DFT results

When Mo4S2TeSe5 (space group #6) is calculated with PET-OMat-S (machine-learned potential) (remark: doubtful: it includes the strain energy of another functional's geometry), the energy of mixing ΔE_mix (reference states: Mo2STe3 and Mo2SSe3, both in space group Pmn21) is 6.061 meV atom⁻¹.